Computed values

Compound, Space group, System, Functional, Remark, Result
PtAl₂, Fm3̄m, "B in an interstitial position (Bᵢ), most stable, B-for-Pt kick-out, B surrounded by 8 Al, host Pt relaxed off lattice sites, μ_B from B₂H₆ with loss of H₂", r2SCAN meta-GGA, "not checked against measurements; the lowest interstitial has a host atom off its site, which may take a high barrier to reach; in the undisturbed crystal it would dissolve less, bind to vacancies much more strongly and perhaps move faster", solution energy (without zero-point energy) 1.59 eV; solution energy (with zero-point energy) 1.22 eV
Pd atom dissolved interstitially in amorphous InGaZnO₄, -, "q = +2, midgap Fermi level, mean over the most stable site in each supercell", PBEsol on r2SCAN geometries, not checked against measurements; a learned potential made the glass, solution energy (against bulk Pd) -0.19 eV; solution energy (against a free Pd atom) -4.63 eV